Simulation summary

Li2PbO3 (space group C2/c); DFT (r2SCAN); volume per atom 10.8 Å³ per atom
Ca₅Si₂As₆ (space group Pbam); DFT (r2SCAN); electron DOS effective mass 0.30 m₀; conduction-band effective DOS at 300 K 4.1e+18 cm^-3; energy separation between the two lowest conduction bands 0.18 eV; effective mass of holes 0.46 m₀; hole density-of-states effective mass 1.9 m₀; Nv at 300 K 6.4e+19 cm^-3
SrMnF4 (space group I4/mcm); r2SCAN+U; effective hole mass parallel to the ab plane 23 m₀; hole effective mass along the c axis 4.6 m₀
ScZn₃P₃ (space group P6₃/mmc); DFT (r2SCAN); VB1–VB2 splitting 0.00 eV
aluminum oxide (Al₂O₃) (space group P2/c); DFT (r2SCAN); effective mass of electrons 0.41 m₀
CaAg₆Ga₆ (space group Immm); DFT (r2SCAN); unscreened intraband plasma energy 5.38 eV; lowest unscreened intraband plasma energy over electric-field directions 5.03 eV; lowest plasmon frequency 11.78 eV; LSPR quality factor −ε′/ε″ (λ = 633 nm) 0.89; αs (opaque sample) 24 %; fraction of daylight transmitted by a 10-nm-thick film 20 %
VFe₄Ir (space group C2/m); DFT (r2SCAN); single-crystal elastic constant C46 2.6 GPa
PdPtSi (space group P6̄2m); DFT (r2SCAN); reflectance at 450 nm 51 %; reflectance at 550 nm 50 %; reflectance at 633 nm 62 %; reflectance at 650 nm 62 %
CaGa₂SnO₆ (space group R3); DFT (r2SCAN); formation energy -2.23 eV/atom
CaAg₂In₅ (space group Immm); DFT (r2SCAN); ε′(633 nm) -23; Im(ε) at 633 nm 24
CsYHgI₆ (space group C2); r2SCAN+rVV10; principal component of the electric field gradient at the cesium site 1.86 ×10²¹ V/m²; EFG asymmetry parameter η at the Cs site 0.89; absolute value of eQV_zz/h at the cesium nucleus 0.154 MHz; highest zero-field quadrupole resonance frequency of the Cs nuclei 0.030 MHz; principal component of the electric field gradient at the yttrium site -5.55 ×10²¹ V/m²; EFG asymmetry parameter η at the Y site 0.03
FeRh₆Zn₅ (space group Immm); DFT (r2SCAN); principal component of the electric field gradient at the iron site 0.47 ×10²¹ V/m²; EFG asymmetry parameter η at the Fe site 0.86
Ba₅Pt₂Au₅ (space group C2/m); DFT (r2SCAN); average Bader charge of Ba 1.31 e; average Bader charge of Pt -1.02 e; average Bader charge of Au -0.90 e
Nb₂Co₃Pt₄ (space group C2/m); DFT (r2SCAN); distance between nearest cobalt atoms 2.49 angstrom; nearest-neighbour Co–Pt distance 2.62 angstrom; nearest-neighbour Nb–Co distance 2.68 angstrom
La3CuGa2 (space group Pnma); DFT (r2SCAN); La 5d PDOS at EF (states/eV/La atom) 0.64; La 4f PDOS at EF (states/eV/La atom) 0.071; Cu 3d PDOS at EF (states/eV/Cu atom) 0.085; Ga 4s PDOS at EF (states/eV/Ga atom) 0.014; Ga 4p PDOS at EF (states/eV/Ga atom) 0.47
TiVCu (space group P4/nmm); DFT (r2SCAN); ε′(633 nm) 7.5; Im(ε) at 633 nm 28